Calculated properties

Q: What does r2SCAN+rVV10 give for Mn substituting for Sb in SnSb2Te4 in R-3m (1 in 8)?
A: The unit cell dimension a is 4.295 Å, the c lattice constant is 41.65 Å, the ⟨d⟩ from the doped site to its 6 NNs is 2.951 Å and the lattice volume change on a per-atom basis is -2.733 %.